Simulation summary

compound, case, method, remark, segregation energy from its most stable site in bulk RuAl (negative if bound) [eV]
asymmetric 52.2° Σ75 (3 -4 0)/(2 -11 10) grain boundary of CsCl-type RuAl with interstitial carbon, "site ranked 65 of 125 from the most stable by a learned potential, 0.75 solute atoms per nm²", PBEsol, not checked against measurements, 0.18